Calculated properties

CeIr2 [Fd-3m] / optB88-vdW / volume: 19 Å³/atom